orthorhombic AlAsTe [Pca2<sub>1</sub>, #29] by r2SCAN meta-GGA -> mean Bader charge (Al) 1.96 e, mean Bader charge (As) -1.23 e, mean Bader charge (Te) -0.73 e